CaSrSn2O6 [I-42m] by r²SCAN+rVV10 → formation enthalpy -2.5 eV per atom
Ti2MoCN2 [P3m1] by GGA-PBEsol → density of states N(E) averaged over approximately E_F ± 0.2 eV 0.454 states/eV per atom